First-principles data

compound; symmetry; system; functional; remark; result
polar orthorhombic hafnia; #29; Feᵢ center, in the lowest-energy configuration along its migration path; DFT-HSE06; "a rival form or path lies close; the supercell may bias an open shell's anisotropy; not checked against measurements"; "minimum principal component of the elastic dipole tensor, charge state +3, Fermi level at the valence band maximum (positive for expansion) 12.2 eV; intermediate principal value of the elastic dipole tensor (positive = expansive) for charge state +3, Fermi level at the VBM 17.0 eV; largest principal value of the elastic dipole tensor in charge state +3 with the Fermi level at the VBM (positive for lattice expansion) 38.6 eV"
rock-salt magnesium oxide; -; V_{O}-V_{Mg} pair, lowest-energy configuration for each charge state; DFT-HSE06; not checked against measurements; "minimum principal component of the elastic dipole tensor, charge state -2, Fermi level at the valence band maximum (positive for expansion) 5.7 eV; intermediate principal value of the elastic dipole tensor (positive = expansive) for charge state -2, Fermi level at the VBM 7.3 eV; largest principal value of the elastic dipole tensor in charge state -2 with the Fermi level at the VBM (positive for lattice expansion) 7.3 eV"
beta-Si3N4; P63/m; interstitial P, in the lowest form on its migration path; DFT-PBEsol; "a rival form or path lies close; not checked against measurements"; "minimum principal component of the elastic dipole tensor, charge state +1, Fermi level at the valence band maximum (positive for expansion) 2.1 eV; intermediate principal value of the elastic dipole tensor (positive = expansive) for charge state +1, Fermi level at the VBM 3.9 eV; largest principal value of the elastic dipole tensor in charge state +1 with the Fermi level at the VBM (positive for lattice expansion) 13.1 eV"
alpha-quartz SiO2; P3221; B on Si's site next to interstitial H, in its lowest form at each charge; DFT-HSE06; not checked against measurements; "P_min (q = 0), lowest principal value of the elastic dipole tensor P_ij (P > 0 for expansion) -3.3 eV; P_2 (q = 0), elastic dipole tensor eigenvalue with P_1 ≤ P_2 ≤ P_3 (positive for expansion) -3.2 eV; highest principal component of the elastic dipole tensor, P_max (charge state 0, positive for expansion of the host) 3.4 eV"
IGZO; #10; Zn_{Ga} center, ordered cation distribution, stable (not metastable) configuration for each charge state; DFT-HSE06; "the supercell may bias an open shell's anisotropy; not checked against measurements"; "P_min (q = 0), lowest principal value of the elastic dipole tensor P_ij (P > 0 for expansion) 2.8 eV; P_2 (q = 0), elastic dipole tensor eigenvalue with P_1 ≤ P_2 ≤ P_3 (positive for expansion) 4.2 eV; highest principal component of the elastic dipole tensor, P_max (charge state 0, positive for expansion of the host) 5.6 eV"
beta-Ga2O3; C2/m; Mg on Ga's site next to a vacancy of O, in its lowest form at each charge; DFT-HSE06; not checked against measurements; "minimum principal component of the elastic dipole tensor, charge state +1, Fermi level at the valence band maximum (positive for expansion) 5.1 eV; intermediate principal value of the elastic dipole tensor (positive = expansive) for charge state +1, Fermi level at the VBM 9.1 eV; largest principal value of the elastic dipole tensor in charge state +1 with the Fermi level at the VBM (positive for lattice expansion) 11.7 eV"
A-lanthana; -; Ruᵢ center, in the lowest-energy configuration along its migration path; DFT-HSE06; "the supercell may bias an open shell's anisotropy; not checked against measurements"; "minimum principal component of the elastic dipole tensor, charge state +1, Fermi level at the valence band maximum (positive for expansion) -0.6 eV; intermediate principal value of the elastic dipole tensor (positive = expansive) for charge state +1, Fermi level at the VBM 5.6 eV; largest principal value of the elastic dipole tensor in charge state +1 with the Fermi level at the VBM (positive for lattice expansion) 12.3 eV"
monoclinic zirconium dioxide; #14; W_{Zr} center, lowest-energy configuration for each charge state; DD-r2SCAN; "the supercell may bias an open shell's anisotropy; not checked against measurements"; "P_min (q = 0), lowest principal value of the elastic dipole tensor P_ij (P > 0 for expansion) -5.9 eV; P_2 (q = 0), elastic dipole tensor eigenvalue with P_1 ≤ P_2 ≤ P_3 (positive for expansion) -5.3 eV; highest principal component of the elastic dipole tensor, P_max (charge state 0, positive for expansion of the host) -2.4 eV"
C; Fd-3m; Sc on C's site, in its lowest form at each charge; DD-r2SCAN; -; "P_min (q = 0), lowest principal value of the elastic dipole tensor P_ij (P > 0 for expansion) 24.4 eV; P_2 (q = 0), elastic dipole tensor eigenvalue with P_1 ≤ P_2 ≤ P_3 (positive for expansion) 36.2 eV; highest principal component of the elastic dipole tensor, P_max (charge state 0, positive for expansion of the host) 53.8 eV"
anatase titanium dioxide; #141; Liᵢ center, in the lowest-energy configuration along its migration path; DFT-r2SCAN; not checked against measurements; "minimum principal component of the elastic dipole tensor, charge state +1, Fermi level at the valence band maximum (positive for expansion) 2.7 eV; intermediate principal value of the elastic dipole tensor (positive = expansive) for charge state +1, Fermi level at the VBM 5.3 eV; largest principal value of the elastic dipole tensor in charge state +1 with the Fermi level at the VBM (positive for lattice expansion) 5.3 eV"
wurtzite ZnO; P63mc; interstitial Si, in the lowest form on its migration path; DFT-HSE06; "a rival form or path lies close; not checked against measurements"; "minimum principal component of the elastic dipole tensor, charge state +4, Fermi level at the valence band maximum (positive for expansion) 13.9 eV; intermediate principal value of the elastic dipole tensor (positive = expansive) for charge state +4, Fermi level at the VBM 19.1 eV; largest principal value of the elastic dipole tensor in charge state +4 with the Fermi level at the VBM (positive for lattice expansion) 21.5 eV"
cuprite (copper(I) oxide); -; Mg_{Cu} center, lowest-energy configuration for each charge state; DFT-HSE06; not checked against measurements; "minimum principal component of the elastic dipole tensor, charge state +1, Fermi level at the valence band maximum (positive for expansion) -8.4 eV; intermediate principal value of the elastic dipole tensor (positive = expansive) for charge state +1, Fermi level at the VBM -6.7 eV; largest principal value of the elastic dipole tensor in charge state +1 with the Fermi level at the VBM (positive for lattice expansion) -5.1 eV"
MnP-type nickel monosilicide; -; substitutional vanadium impurity at the Ni site; RPBE; not checked against measurements; "minimum principal component of the elastic dipole tensor (positive = expansive) 2.3 eV; second-largest principal component of the elastic dipole tensor (positive if the defect expands the lattice) 4.7 eV; largest principal value of the elastic dipole tensor (positive for lattice expansion) 7.6 eV"
theta-aluminum oxide; -; Hᵢ-Si_{Al} pair, lowest-energy configuration for each charge state; DD-r2SCAN; not checked against measurements; "P_min (q = 0), lowest principal value of the elastic dipole tensor P_ij (P > 0 for expansion) -4.6 eV; P_2 (q = 0), elastic dipole tensor eigenvalue with P_1 ≤ P_2 ≤ P_3 (positive for expansion) 2.9 eV; highest principal component of the elastic dipole tensor, P_max (charge state 0, positive for expansion of the host) 5.7 eV"
wurtzite aluminum nitride; #186; Oᵢ center, lowest-energy configuration for each charge state; DFT-r2SCAN; not checked against measurements; "minimum principal component of the elastic dipole tensor, charge state -2, Fermi level at the valence band maximum (positive for expansion) 3.4 eV; intermediate principal value of the elastic dipole tensor (positive = expansive) for charge state -2, Fermi level at the VBM 20.7 eV; largest principal value of the elastic dipole tensor in charge state -2 with the Fermi level at the VBM (positive for lattice expansion) 20.7 eV"
diamond cubic Si; Fd-3m; Co on Si's site, in its lowest form at each charge; DFT-r2SCAN; -; "minimum principal component of the elastic dipole tensor, charge state -1, Fermi level at the valence band maximum (positive for expansion) -8.2 eV; intermediate principal value of the elastic dipole tensor (positive = expansive) for charge state -1, Fermi level at the VBM -1.2 eV; largest principal value of the elastic dipole tensor in charge state -1 with the Fermi level at the VBM (positive for lattice expansion) -1.2 eV"
bixbyite In2O3; Ia-3; interstitial H, in its lowest form at each charge; DD-r2SCAN; not checked against measurements; "minimum principal component of the elastic dipole tensor, charge state +1, Fermi level at the valence band maximum (positive for expansion) 3.0 eV; intermediate principal value of the elastic dipole tensor (positive = expansive) for charge state +1, Fermi level at the VBM 3.7 eV; largest principal value of the elastic dipole tensor in charge state +1 with the Fermi level at the VBM (positive for lattice expansion) 5.4 eV"
ordered Hf₀.₅Zr₀.₅O₂; #7; Ge_{Hf} center, alloy with ordered site occupancies, energetically preferred defect structure taken separately for each charge; DD-r2SCAN; not checked against measurements; "P_min (q = 0), lowest principal value of the elastic dipole tensor P_ij (P > 0 for expansion) -8.4 eV; P_2 (q = 0), elastic dipole tensor eigenvalue with P_1 ≤ P_2 ≤ P_3 (positive for expansion) -4.3 eV; highest principal component of the elastic dipole tensor, P_max (charge state 0, positive for expansion of the host) 6.5 eV"
zinc-blende gallium arsenide; #216; O_{As}-B_{Ga} pair, lowest-energy configuration for each charge state; DFT-r2SCAN; -; "minimum principal component of the elastic dipole tensor, charge state -1, Fermi level at the valence band maximum (positive for expansion) -22.5 eV; intermediate principal value of the elastic dipole tensor (positive = expansive) for charge state -1, Fermi level at the VBM -11.2 eV; largest principal value of the elastic dipole tensor in charge state -1 with the Fermi level at the VBM (positive for lattice expansion) -1.7 eV"
ZB indium phosphide; -; P_{In}-O_{P} pair, lowest-energy configuration for each charge state; DFT-r2SCAN; -; "minimum principal component of the elastic dipole tensor, charge state +1, Fermi level at the valence band maximum (positive for expansion) -17.6 eV; intermediate principal value of the elastic dipole tensor (positive = expansive) for charge state +1, Fermi level at the VBM -17.6 eV; largest principal value of the elastic dipole tensor in charge state +1 with the Fermi level at the VBM (positive for lattice expansion) 1.9 eV"
C-type yttria; -; Ni_{Y} center, lowest-energy configuration for each charge state; DFT-r2SCAN; "the supercell may bias an open shell's anisotropy; not checked against measurements"; "P_min (q = 0), lowest principal value of the elastic dipole tensor P_ij (P > 0 for expansion) -17.3 eV; P_2 (q = 0), elastic dipole tensor eigenvalue with P_1 ≤ P_2 ≤ P_3 (positive for expansion) -11.2 eV; highest principal component of the elastic dipole tensor, P_max (charge state 0, positive for expansion of the host) -9.1 eV"
hexagonal gallium nitride; -; Fᵢ-B_{Ga} pair, lowest-energy configuration for each charge state; DD-r2SCAN; not checked against measurements; "minimum principal component of the elastic dipole tensor, charge state -1, Fermi level at the valence band maximum (positive for expansion) -7.7 eV; intermediate principal value of the elastic dipole tensor (positive = expansive) for charge state -1, Fermi level at the VBM -7.7 eV; largest principal value of the elastic dipole tensor in charge state -1 with the Fermi level at the VBM (positive for lattice expansion) 24.1 eV"
4H-SiC; P63mc; Cd on Si's site, in its lowest form at each charge; DFT-r2SCAN; not checked against measurements; "P_min (q = 0), lowest principal value of the elastic dipole tensor P_ij (P > 0 for expansion) 11.7 eV; P_2 (q = 0), elastic dipole tensor eigenvalue with P_1 ≤ P_2 ≤ P_3 (positive for expansion) 11.7 eV; highest principal component of the elastic dipole tensor, P_max (charge state 0, positive for expansion of the host) 20.1 eV"
c-boron nitride; -; Hᵢ-V_{B} pair, lowest-energy configuration for each charge state; DFT-HSE06; not checked against measurements; "P_min (q = 0), lowest principal value of the elastic dipole tensor P_ij (P > 0 for expansion) 3.9 eV; P_2 (q = 0), elastic dipole tensor eigenvalue with P_1 ≤ P_2 ≤ P_3 (positive for expansion) 3.9 eV; highest principal component of the elastic dipole tensor, P_max (charge state 0, positive for expansion of the host) 9.0 eV"
fluorite-type cobalt disilicide; #225; V_{Co}-Zn_{Co} pair, in the lowest-energy configuration along its migration path; DFT-PBEsol; not checked against measurements; "minimum principal component of the elastic dipole tensor (positive = expansive) 1.2 eV; second-largest principal component of the elastic dipole tensor (positive if the defect expands the lattice) 3.2 eV; largest principal value of the elastic dipole tensor (positive for lattice expansion) 3.6 eV"
sinoite (disilicon dinitride oxide); -; Co_{Si} center, lowest-energy configuration for each charge state; DFT-HSE06; "the supercell may bias an open shell's anisotropy; not checked against measurements"; "minimum principal component of the elastic dipole tensor, charge state -2, Fermi level at the valence band maximum (positive for expansion) 9.2 eV; intermediate principal value of the elastic dipole tensor (positive = expansive) for charge state -2, Fermi level at the VBM 13.9 eV; largest principal value of the elastic dipole tensor in charge state -2 with the Fermi level at the VBM (positive for lattice expansion) 18.4 eV"
zinc-blende Si₀.₅Ge₀.₅; -; Fᵢ center, alloy with ordered site occupancies, energetically preferred defect structure taken separately for each charge; DFT-r2SCAN; "the same atoms are lower as another defect; not checked against measurements"; "minimum principal component of the elastic dipole tensor, charge state +1, Fermi level at the valence band maximum (positive for expansion) 4.2 eV; intermediate principal value of the elastic dipole tensor (positive = expansive) for charge state +1, Fermi level at the VBM 4.4 eV; largest principal value of the elastic dipole tensor in charge state +1 with the Fermi level at the VBM (positive for lattice expansion) 16.9 eV"
rock-salt TiN; Fm-3m; Re on Ti's site next to a vacancy of Ti, in the lowest form on its migration path; DFT-PBEsol; "a rival form or path lies close; not checked against measurements"; "minimum principal component of the elastic dipole tensor (positive = expansive) -5.0 eV; second-largest principal component of the elastic dipole tensor (positive if the defect expands the lattice) -5.0 eV; largest principal value of the elastic dipole tensor (positive for lattice expansion) -3.6 eV"
CuAu-type In₀.₅Ga₀.₅As; -; Mgᵢ center, ordered alloy, lowest-energy configuration along the migration path; DFT-HSE06; "a rival form or path lies close; not checked against measurements"; "minimum principal component of the elastic dipole tensor, charge state +2, Fermi level at the valence band maximum (positive for expansion) 6.1 eV; intermediate principal value of the elastic dipole tensor (positive = expansive) for charge state +2, Fermi level at the VBM 10.4 eV; largest principal value of the elastic dipole tensor in charge state +2 with the Fermi level at the VBM (positive for lattice expansion) 10.4 eV"